First-principles data

At the SOGGA level, Hg substituting for In in rock-salt InAs (Fm-3m) (1 in 16) shows a density of electronic states g(E) within roughly 0.4 eV on either side of the Fermi level of 0.530 states/eV per atom. According to DFT-r2SCAN, a neutral missing S atom (next to 3 La and 3 Y) in Y5La3S8 (#166) (32-site supercell) has a density of electronic states g(E) within roughly 0.4 eV on either side of the Fermi level of 0.486 states/eV per atom. According to DFT-r2SCAN, Pb substituting for Al in Sr2CaPt7Al2 (R-3m) (12.5% Pb) has a density of electronic states g(E) within roughly 0.4 eV on either side of the Fermi level of 0.376 states/eV per atom. At the N12 level, GaMnGe (#129) shows a density of electronic states g(E) within roughly 0.4 eV on either side of the Fermi level of 0.642 states/eV per atom, a near-EF spin polarization of -12.14 % and a maximum local spin moment of 2.219 Bohr magnetons. In the lab, it shows an ordered moment of 1.66 μB (Cu2Sb type, for Mn, M(I) site). At the r2SCAN+rVV10 level, Fe8Sc3Mg (#160) shows a density of electronic states g(E) within roughly 0.4 eV on either side of the Fermi level of 0.758 states/eV per atom, a near-EF spin polarization of -52.02 % and a maximum local spin moment of 2.600 Bohr magnetons. At the DFT-HSE06 level, Pt8Y2P (#8) shows a density of electronic states g(E) within roughly 0.4 eV on either side of the Fermi level of 0.348 states/eV per atom. At the DFT-HSE06 level, AlGa2Ni3 (#164) shows a density of electronic states g(E) within roughly 0.4 eV on either side of the Fermi level of 0.297 states/eV per atom. According to DFT-PBEsol, Zn incorporated on the Ni sublattice (next to 4 Co, 4 Fe and 4 Ni) in Ni4Co2FeMn (#99) (1-in-16 replacement) has a density of electronic states g(E) within roughly 0.4 eV on either side of the Fermi level of 1.101 states/eV per atom, a near-EF spin polarization of -3.65 %, a total spin magnetic moment of the cell of 41.25 Bohr magnetons and a maximum local spin moment of 2.874 Bohr magnetons. According to DFT-PBEsol, Y3Zn4Ga4 (C2/m) has a density of electronic states g(E) within roughly 0.4 eV on either side of the Fermi level of 0.276 states/eV per atom. According to r2SCAN+SOC, ordered Ba0.5Ca0.5GaSi (#194) has a density of electronic states g(E) within roughly 0.4 eV on either side of the Fermi level of 0.366 states/eV per atom. According to r2SCAN+rVV10, Sn3Hf5 (#193) has a density of electronic states g(E) within roughly 0.4 eV on either side of the Fermi level of 0.542 states/eV per atom. At the DFT-r2SCAN level, Cu2GeSSe2 (#8) shows a density of electronic states g(E) within roughly 0.4 eV on either side of the Fermi level of 0.215 states/eV per atom. According to r2SCAN+SOC, Bi substituting for Al in Pt3Al (I4/mcm) (1 in 8) has a density of electronic states g(E) within roughly 0.4 eV on either side of the Fermi level of 0.488 states/eV per atom. According to DFT-r2SCAN, RuNb2 (#69) (remark: doubtful: the average over energy may be far from the value at the Fermi level itself, and can even change the other way) has a density of electronic states g(E) within roughly 0.4 eV on either side of the Fermi level of 0.845 states/eV per atom. At the r2SCAN+rVV10 level, a neutral Hf vacancy in Hf4NiAl (P4/mcc) (24-atom cell) shows a density of electronic states g(E) within roughly 0.4 eV on either side of the Fermi level of 0.964 states/eV per atom. According to MS1, Sc incorporated on the Zr sublattice in W4NbZr (#216) (1-in-4 replacement) has a density of electronic states g(E) within roughly 0.4 eV on either side of the Fermi level of 0.497 states/eV per atom. At the rVV10 level, Ir incorporated on the Sb sublattice (5-fold site) in Sb2AsS2 (#12) (1-in-12 replacement) (remark: doubtful: the average over energy may be far from the value at the Fermi level itself, and can even change the other way) shows a density of electronic states g(E) within roughly 0.4 eV on either side of the Fermi level of 0.095 states/eV per atom. At the OFR2 level, a neutral missing Zn atom in ZnFe4W (#216) (24-site supercell) shows a density of electronic states g(E) within roughly 0.4 eV on either side of the Fermi level of 0.745 states/eV per atom, a near-EF spin polarization of 6.31 %, a total spin magnetic moment of the cell of 25.4 Bohr magnetons and a maximum local spin moment of 1.908 Bohr magnetons. According to DFT-HSE06, Mo incorporated on the Sc sublattice (site 3 of 3) in Sc5S6 (#12) (1-in-15 replacement) has a density of electronic states g(E) within roughly 0.4 eV on either side of the Fermi level of 0.276 states/eV per atom. At the DFT (LDA) level, a neutral missing Au atom (site 4 of 5) in AlAgAu14 (#123) (32-site supercell) shows a density of electronic states g(E) within roughly 0.4 eV on either side of the Fermi level of 0.308 states/eV per atom. According to DFT-PBEsol, Ga4AgAu3Sr2 (#21) has a density of electronic states g(E) within roughly 0.4 eV on either side of the Fermi level of 0.450 states/eV per atom. According to DFT-PBEsol, a neutral Co vacancy (site 3 of 4) in TiTa2NbCo8 (Pmm2) (24-atom cell) has a density of electronic states g(E) within roughly 0.4 eV on either side of the Fermi level of 1.406 states/eV per atom, a near-EF spin polarization of -2.27 %, a total spin magnetic moment of the cell of 1.172 Bohr magnetons and a maximum local spin moment of 0.171 Bohr magnetons. According to DFT-r2SCAN, Se incorporated on the S sublattice (3-fold site) in cubic GaMo4S8 (Se doping level: 12.5%) (remark: doubtful: the cells may differ in a second way, such as a distortion that only some of them made, so their differences needn't come from the stated change) has a density of electronic states g(E) within roughly 0.4 eV on either side of the Fermi level of 0.406 states/eV per atom. According to r2SCAN+D3(BJ)-ATM, a neutral H interstitial in NbTa2ZrN4 (#187) (32-site supercell) has a density of electronic states g(E) within roughly 0.4 eV on either side of the Fermi level of 0.230 states/eV per atom.